Calculated properties

| Compound | Case | Functional | Mean bond length from In to I [Å] | Mean bond length from In to water [Å] | Number of hydrogen bonds donated to the outer waters | Number of hydrogen bonds accepted from the outer waters |
|---|---|---|---|---|---|---|
| InI2(H2O)4⁺ (aq) | singlet octahedral complex | B3LYP-D4/C-PCM with 12 explicit outer waters | 2.844 | 2.258 | 8 | 2 |